4H-SiC (P63mc), B on Si's site next to Mg on Si's site, 4H polytype, charge -2, spin 1/2, on the quasi-cubic site of Si and the quasi-cubic site of Si, about C1 symmetry, nucleus: C with 4 Si at 1.87 to 1.90 Å, 2.88 Å from the atom with the most spin
functional: HSE
principal ¹³C hyperfine coupling constant of smallest magnitude: 7.26 MHz
A(¹³C) principal value (second largest in magnitude): 7.46 MHz
¹³C hyperfine tensor eigenvalue with the largest absolute value: 26.1 MHz
core-polarization correction to the ¹³C Fermi-contact hyperfine coupling: -6.69 MHz

C (Fd-3m), Al on C's site next to a vacancy of C, charge 0, spin 1/2, about Cs symmetry, nucleus: C with 3 C at 1.51 to 1.52 Å and 1 Al at 2.06 Å, 2.73 Å from the atom with the most spin, mean of 2 alike
functional: HSE
principal ¹³C hyperfine coupling constant of smallest magnitude: 55.0 MHz
A(¹³C) principal value (second largest in magnitude): 55.5 MHz
¹³C hyperfine tensor eigenvalue with the largest absolute value: 147 MHz
core-polarization correction to the ¹³C Fermi-contact hyperfine coupling: -34.7 MHz

ordered Hf0.5Zr0.5O2 (#7), C-on-O substitution complexed with an Y-on-Zr substitution, polar orthorhombic phase, Hf and Zr in alternate (001) planes, charge 0, spin 1/2, on the O site with 2 Hf and 1 Zr at a mean 2.11 Å, about C1 symmetry, nucleus: C with 1 O at 1.42 Å, 2 Hf at 2.17 to 2.21 Å, 1 Y at 2.52 Å and 1 Zr at 2.73 Å, part of the defect and with the most spin
functional: HSE
remark: this charge is never the stable one
principal ¹³C hyperfine coupling constant of smallest magnitude: -11.7 MHz
A(¹³C) principal value (second largest in magnitude): -17.3 MHz
¹³C hyperfine tensor eigenvalue with the largest absolute value: 165 MHz
core-polarization correction to the ¹³C Fermi-contact hyperfine coupling: -67.5 MHz